* diamond (Fd-3m) with 0.781% of the C atoms replaced by As (1.4×10²¹ cm⁻³), periodic neutral impurities, r2SCAN lattice of the undoped host: DFT (r2SCAN) mean lattice strain Δa/a on cell relaxation 0.562 %, Δa/a per unit doping concentration 4.05 Å3
* BN, knocked-on nitrogen atom, hexagonal BN structure, bonded to 3 B, 192-atom cell at 0 K, at r2SCAN+rVV10's lattice, kicked about 3° off [0001], 88° from pointing at a bonded neighbour, on a line that passes 0.2 Å from the B atom 3.2 Å ahead, one trajectory after a recoil of 32.6 eV: DFT (r2SCAN) (remark: not checked against measurements) trajectory's peak potential energy above that of the defect-free crystal 23.85 eV
* amorphous HfO2 on amorphous Al2O3, O atom (bonded to 2 Al at 1.70 to 1.76 Å with an angle of 145°; 4.4 Å from the defect's centre; 5.5 Å into the amorphous Al2O3 from the other interface) at an O vacancy (charge 0; 4.2 Å into the amorphous Al2O3 from the interface) in a stack: PBEsol ΔSCF on HSE06 geometries (remark: atoms' shifts narrowly missed their lab check; one small model of the interface; not converged with the cell's size) change in the same atom's O 1s binding energy on introducing the defect 0.15 eV, initial-state contribution to the O 1s core-level shift relative to the same atom without the defect 0.15 eV
* Mo(PF₃)₂ surface species on tetragonal MoSi₂(110) with Mo and Si in the outermost layer: rev-vdW-DF2 (remark: a ligand is bound by another atom than usual) minimum adsorbate–surface Mo–Si distance 2.37 Å, shortest bond from adsorbate Mo to surface Mo 2.46 Å, minimum adsorbate–surface P–Mo distance 2.32 Å, length of the longest F-P bond within the adsorbed species 1.67 Å, molybdenum–fluorine bond length in the adsorbate 2.47 Å, molybdenum–phosphorus bond length in the adsorbate 2.38 Å
* As dangling bond (backed by two Ga) with added F near the interface of Al2O3 on As-terminated GaAs(001), 0.7 Å beneath the top (001) surface of GaAs, As-terminated, in contact with Al₂O₃, interface 1: DFT (r2SCAN) (remark: one site in one model; the site was built around H, so may be tight; a lower structure may be missing; the passivant doesn't stay bonded at the defect; the defect moves or rebonds away from this site; not checked against measurements) binding energy of F relative to a free F atom (positive if bound), charge state 0 before and after binding 6.01 eV, binding energy relative to an isolated F atom (positive if bound) with the Fermi level at the valence band maximum of GaAs 5.28 eV, energy released on binding a free F atom with the Fermi level in the middle of the GaAs band gap 5.70 eV, F binding energy Eb (free-atom reference, positive if bound, EF at the GaAs CBM) 5.62 eV
* ZnSe (F-43m) with Al on 1.56% of the Zn sites (3.4×10²⁰ cm⁻³), periodic array of neutral dopants, at the undoped r2SCAN lattice, no spin-orbit coupling: LAK on r2SCAN geometries (remark: the same calculation in HSE06 missed its lab check) BM shift (undoped host, RBA, same electron density n) 0.876 eV, optical effective mass of the undoped host in the rigid-band approximation at the same electron concentration 0.312 m0, unscreened plasma frequency ħω_p (rigid-band model of the undoped host, same electron density) 1.23 eV
* aqueous reaction Si(NH₂)(OH)₂-NHSiH₃ + H₂F₃⁻ (Si–N scission, SiN_x cluster model), 3 additional explicit water molecules, 1 M etchant, associative mechanism: r2SCAN-D4/SMD//B3LYP-D4 (remark: this method missed its lab check; probably overstates the barrier, as another protonated group would leave first; ωB97M-V's Si-N barriers are far below those from measured etch rates) effective activation Gibbs energy at 25 °C (maximum rise above the lowest preceding minimum, reactants included) 28.6 kJ mol⁻¹, log10(k_Eyring/s⁻¹) per bond at 25 °C with 1 mol/L etchant 7.8
* amorphous In-Ga-Zn-O (In:Ga:Zn = 2:1:2), Zn atom (bonded to 5 O; to 4 O without the defect; 3.27 Å from the defect) at an O vacancy with one H 3.2 Å away (charge -1; as H on metal; the missing O was bonded to 1 In, 1 Ga and 2 Zn; the metals nearest to the vacant site are Ga at 1.5 Å, In at 1.9 Å, Zn at 2.2 Å, In at 3.0 Å and In at 3.6 Å): DFT (r2SCAN) (remark: not checked against measurements; a learned potential made the glass; metals trap two of the electrons, and in HSE06 such forms are almost never as stable as charge +1; without the cell's charged background, about 0.2 eV higher per unit of positive charge; with the core hole its sign may differ) initial-state Zn 1s binding energy relative to the average for zinc in the defect-free film 0.08 eV, Zn 1s binding energy shift in the initial-state approximation, relative to the same atom without the defect -0.21 eV
* β-Ga₂O₃ (C2/m), Si on the Ga site next to Zn on the Ga site, charge 0, at a 4-fold site of Ga, C1 symmetry, local vibrational mode: the 3rd highest of 4, mainly a stretch of O-Si: RPBE at r2SCAN's lattice (remark: its lab check passed, but had no case like this; may lie within the host's longitudinal optical band) harmonic wavenumber 844 1/cm
* Ga dangling bond with N_3 back-bonding and an added F, near the Si₃N₄/GaN interface on the polar faces, 0.6 Å from the Si₃N₄/Ga-face GaN(0001) interface (interface 1), on the GaN side: hybrid DFT (HSE06) (remark: one site in one model; the passivant also bonds to other atoms) net spin magnetic moment in charge state +2 0.00 Bohr magnetons, closest-neighbor bond length of the F atom, to Si, charge state +2 1.702 Å, partial charge of the fluorine atom from intrinsic atomic orbitals, charge state +2 -0.47 e
* amorphous In-Ga-Zn-O (In:Ga:Zn = 10:1:1), O atom (bonded to 4 In; 2.78 Å from the defect) at two interstitial H from a split H2 (charge 0; as one H on metal and a hydroxyl; the metals nearest to either H are In at 1.9 Å, In at 2.0 Å, In at 2.5 Å, In at 2.6 Å and In at 2.7 Å): HSE06 on r2SCAN geometries (remark: such values missed their lab check; a learned potential made the glass) ¹⁷O C_Q 2.12 MHz
* R3m InGaZnO₄ with 11.1% of the Zn atoms replaced by Sb (1.4×10²¹ cm⁻³), crystalline, separate Ga and Zn layers, periodic dopants (q = 0, site sym. m), undoped r2SCAN cell, w/o SOC: HSE06 on r2SCAN geometries (remark: not checked against measurements; another form is close in energy, and other methods may prefer it) Fermi level relative to the conduction band minimum 0.963 eV
* Ge, substitutional S next to substitutional S, at the measured lattice, charge +2, atom: Ge with 1 S at 2.39 Å and 3 Ge at 2.43 to 2.47 Å, 2.4 Å from the defect: PBEsol ΔSCF on r2SCAN geometries (remark: such values missed their lab check; one k-point can split like atoms by about 0.3 eV; less sure, as charge may have moved towards the hole) Ge 2p binding energy shift with respect to the pristine bulk 0.80 eV
* Se migration in bulk Rh: DFT-PBEsol (remark: the same calculation in r2SCAN missed its lab check) activation energy for diffusion (including any defect formation energy) 3.03 eV
* CH₃CNCH(CH₂)CH₂ on Al-terminated NiAl(100): r2SCAN+rVV10//rev-vdW-DF2 (remark: the same calculation in rev-vdW-DF2 missed its lab check) formation energy referenced to gas-phase CH₄, NH₃ and H₂ 3.56 eV
* Ru(0001), with a full layer of H in fcc hollows, surface Ru atom (bonded to 2 H and 9 Ru, and to Si of the adsorbate; 0.1 Å above the adsorbate-free surface's top heavy atom; one of 2 alike) beside intact adsorbed SiF2, coverage 0.99 per nm²: r2SCAN+rVV10 (remark: a bond of the surface opens) shortest Ru–H bond length 1.79 Å, longest Ru–H bond length 1.80 Å, minimum bond distance r_min(Ru–Ru) 2.66 Å, length of the longest ruthenium–ruthenium bond 2.76 Å, Ru(surface)-Si(adsorbate) bond distance 2.31 Å